Simulation summary

| compound | symmetry | case | theory | remark | result |
|---|---|---|---|---|---|
| hexagonal NbN (niobium(III) nitride) | P-6m2, #187 | chromium in an interstitial position (Cr_i) | RPBE on r2SCAN geometries | not checked against measurements | dissolution energy of Cr, referenced to bulk Cr 7.32 eV |
| orthorhombic ZrSi2 (zirconium disilicide) | Cmcm, #63 | zinc substitutional on zirconium (ZnZr) | RPBE on r2SCAN geometries | not checked against measurements | defect formation energy of dissolved Zn, chemical potentials fixed by bulk Zn and bulk Zr 3.94 eV |
| TiC | Fm-3m | In on C's site, rich limits set by the pure elements or spontaneous vacancies, ignoring other compounds | PBEsol on r2SCAN geometries | not checked against measurements | heat of solution of bulk indium at the Ti-rich limit 5.31 eV; heat of solution of bulk indium at the C-rich limit 5.98 eV |
| La2Si2O7 glass | - | one H2 molecule, most stable location in one simulation box, center-to-nearest-atom distance in undisturbed glass: 2.59 Å, shortest contact: H···O 2.36 Å | rev-vdW-DF2 on r2SCAN+rVV10 geometries | not checked against measurements; a learned potential made the glass | solution energy (relative to the free gas, negative if bound) -0.03 eV |
| standard-density a-SiO2 network prepared by the bond-switch technique | - | one HF molecule, most stable location in one simulation box, center-to-nearest-atom distance in undisturbed glass: 2.64 Å, shortest contact: H···O 1.75 Å | PBE0-D3(BJ) on r2SCAN+rVV10 geometries | not checked against measurements; the glass is a bond-switching model | solution energy (relative to the free gas, negative if bound) -0.39 eV |
| hexagonal V2AlC (vanadium aluminium carbide) | P63/mmc, #194 | tin substitutional on carbon (Sn_C) | PBEsol on r2SCAN geometries | not checked against measurements | Sn impurity formation energy, referenced to bulk Sn and diamond 8.75 eV |
| hexagonal WC (tungsten monocarbide) | P-6m2, #187 | zirconium substitutional on tungsten (ZrW) | RPBE on r2SCAN geometries | not checked against measurements; may not be converged with the cell's size | defect formation energy of dissolved Zr, chemical potentials fixed by bulk Zr and bulk W 1.03 eV |
| excess La atom in non-crystalline Nb2O5 | - | q = +3, E_F = E_g/2 above the VBM, average of the lowest-energy sites of all cells | DD-PBE0 on r2SCAN geometries | not checked against measurements; a learned potential made the glass; the glass settled further in some cells | incorporation energy relative to an isolated La atom -13.01 eV |
| orthorhombic NiSi (nickel monosilicide) | Pnma, #62 | lanthanum substitutional on nickel (LaNi) | RPBE on r2SCAN geometries | not checked against measurements | defect formation energy of dissolved La, chemical potentials fixed by bulk La and bulk Ni 4.31 eV |
| cubic AuAl2 (gold dialuminide) | Fm-3m, #225 | gallium substitutional on gold (GaAu), element-rich limits at μ_i = μ_i(pure element) or where a vacancy formation energy reaches zero, other compounds neglected | PBEsol on r2SCAN geometries | not checked against measurements | heat of solution of bulk gallium at the Au-rich limit 1.41 eV; heat of solution of bulk gallium at the Al-rich limit 0.05 eV |
| trigonal Ni-Al compound Ni2Al3 | P-3m1, #164 | bound P–vacancy pair, with the vacancy on the Ni site,, P adjacent to 8 Al and 3 Ni, including the cost of creating the vacancy, PH3 as P source with H2 as by-product, elemental reservoir for the removed Ni | RPBE on rescaled r2SCAN geometries | not checked against measurements | solution energy E_sol excluding zero-point energy 2.11 eV; ΔE_sol (with r2SCAN ZPE correction) 1.92 eV |
| Ir atom dissolved interstitially in amorphous SiOCN with 11% H content | - | q = +2, E_F = E_g/2 above the VBM, average of the lowest-energy sites of all cells | r2SCAN+rVV10 on r2SCAN geometries | not checked against measurements; the glass is a bond-switching model | dissolution energy relative to bulk Ir 6.33 eV; incorporation energy relative to an isolated Ir atom -1.24 eV |
| hexagonal Ti5Si3 (pentatitanium trisilicide) | P63/mcm, #193 | germanium substitutional on silicon (GeSi), element-rich limits at μ_i = μ_i(pure element) or where a vacancy formation energy reaches zero, other compounds neglected | PBEsol on r2SCAN geometries | not checked against measurements | heat of solution of bulk germanium at the Ti-rich limit -2.07 eV; heat of solution of bulk germanium at the Si-rich limit 0.17 eV |
| tetragonal titanium tantalum nitride TiTaN2 | I41/amd, #141 | magnesium substitutional on titanium (MgTi), ordered alloy | optB86b-vdW on r2SCAN geometries | not checked against measurements | defect formation energy of dissolved Mg, chemical potentials fixed by bulk Mg and bulk Ti 0.91 eV |
| interstitial Fe in a-SiN:H with 20 at.% H | - | q = +1, E_F = E_g/2 above the VBM, average of the lowest-energy sites of all cells | r²SCAN | not checked against measurements; the glass is a bond-switching model; the glass settled further in some cells | dissolution energy relative to bulk Fe 2.31 eV; incorporation energy relative to an isolated Fe atom -2.32 eV |
| cubic RuSi (ruthenium monosilicide) | Pm-3m, #221 | silver substitutional on ruthenium (AgRu) | PBEsol on r2SCAN geometries | not checked against measurements; may not be converged with the cell's size | defect formation energy of dissolved Ag, chemical potentials fixed by bulk Ag and bulk Ru 3.71 eV |
| IrO2 | P42/mnm | Zr on Ir's site, rich limits set by the pure elements or spontaneous vacancies, ignoring other compounds | r²SCAN | not checked against measurements | heat of solution of bulk zirconium at the Ir-rich limit -7.08 eV; heat of solution of bulk zirconium at the O-rich limit -9.94 eV |
| cubic ZrN (zirconium(III) nitride) | Fm-3m, #225 | rhodium in an interstitial position (Rh_i) | RPBE on r2SCAN geometries | not checked against measurements; it pushes an atom of N off its site | dissolution energy of Rh, referenced to bulk Rh 7.50 eV |
| hexagonal MoC (molybdenum monocarbide) | P-6m2, #187 | bismuth substitutional on carbon (BiC), element-rich limits at μ_i = μ_i(pure element) or where a vacancy formation energy reaches zero, other compounds neglected | PBEsol on r2SCAN geometries | not checked against measurements | heat of solution of bulk bismuth at the Mo-rich limit 9.39 eV; heat of solution of bulk bismuth at the C-rich limit 9.84 eV |
| hexagonal titanium aluminum carbide Ti2AlC | P63/mmc, #194 | bound N–vacancy pair, with the vacancy on the Al site,, relative to the vacancy-free host, N adjacent to 2 Al and 2 Ti, NH3 as N source and H2 as by-product, pure Al as reservoir for the removed Al | RPBE on rescaled r2SCAN geometries | not checked against measurements | solution energy E_sol excluding zero-point energy 2.60 eV; ΔE_sol (with r2SCAN ZPE correction) 2.18 eV |
| interstitial Pt in fluorinated silica glass (SiOF) containing 7% F | - | defect charge 0, energetically preferred site of each cell, arithmetic mean over cells | r²SCAN | not checked against measurements; the glass is a bond-switching model | dissolution energy relative to bulk Pt 3.64 eV; incorporation energy relative to an isolated Pt atom -2.03 eV |
| hexagonal TaN (tantalum(III) nitride) | P-6m2, #187 | zinc substitutional on tantalum (ZnTa), element-rich limits at μ_i = μ_i(pure element) or where a vacancy formation energy reaches zero, other compounds neglected | optB86b-vdW on r2SCAN geometries | not checked against measurements | heat of solution of bulk zinc at the Ta-rich limit 4.07 eV; heat of solution of bulk zinc at the N-rich limit 1.41 eV |
| interstitial W in fluorinated silica glass (SiOF) containing 7% F | - | q = +2, E_F = E_g/2 above the VBM, average of the lowest-energy sites of all cells | DD-PBE0 on r2SCAN geometries | not checked against measurements; the glass is a bond-switching model | incorporation energy relative to an isolated W atom -1.87 eV |
| excess La atom in non-crystalline Ru37Ta37N26 | - | relaxation started from the biggest holes in the network, averaged over sites | r²SCAN | not checked against measurements; a learned potential made the glass | dissolution energy relative to bulk La 0.45 eV |
| Ru2Al3 | I4/mmm | Ca on Ru's site | optB86b-vdW on r2SCAN geometries | not checked against measurements | defect formation energy of dissolved Ca, chemical potentials fixed by bulk Ca and bulk Ru 3.23 eV |
| NbAl3 | I4/mmm | Re on Al's site, the lowest of the inequivalent sites | PBEsol on r2SCAN geometries | not checked against measurements | defect formation energy of dissolved Re, chemical potentials fixed by bulk Re and bulk Al 2.13 eV |
| cubic Ni3Si (trinickel silicide) | Pm-3m, #221 | calcium substitutional on silicon (CaSi), element-rich limits at μ_i = μ_i(pure element) or where a vacancy formation energy reaches zero, other compounds neglected | RPBE on r2SCAN geometries | not checked against measurements | heat of solution of bulk calcium at the Ni-rich limit 1.39 eV; heat of solution of bulk calcium at the Si-rich limit 3.10 eV |
| TiSi2O6 glass | - | one CO2 molecule, at the minimum-energy site of one simulation cell, centre 3.05 Å from the closest atom of the guest-free glass, closest contact O···O = 3.04 Å | PBE0-D3(BJ) on r2SCAN+rVV10 geometries | not checked against measurements; a learned potential made the glass; for the intact gas, which may also react with the glass | solution energy (relative to the free gas, negative if bound) -0.47 eV |
| excess Sn atom in non-crystalline La2O3 | - | q = +4, E_F = E_g/2 above the VBM, average of the lowest-energy sites of all cells | HSE06 on r2SCAN geometries | not checked against measurements; a learned potential made the glass; the glass settled further in some cells; this method may prefer other sites | incorporation energy relative to an isolated Sn atom -3.26 eV |
| cubic NiSi2 (nickel disilicide) | Fm-3m, #225 | calcium substitutional on nickel (CaNi) | RPBE on r2SCAN geometries | not checked against measurements | defect formation energy of dissolved Ca, chemical potentials fixed by bulk Ca and bulk Ni 5.15 eV |
| excess Re atom in non-crystalline Ti38B25N37 | - | relaxation started from the biggest holes in the network, averaged over sites | r²SCAN | not checked against measurements; a learned potential made the glass | dissolution energy relative to bulk Re 0.96 eV |
| Mo3Al | Pm-3n | Sn on Mo's site | PBEsol on r2SCAN geometries | not checked against measurements | defect formation energy of dissolved Sn, chemical potentials fixed by bulk Sn and bulk Mo 2.18 eV |